According to HSE06, orthorhombic lanthanum gold selenide LaAuSe2 [Pnnm] has an E_form of -1.47 eV per atom.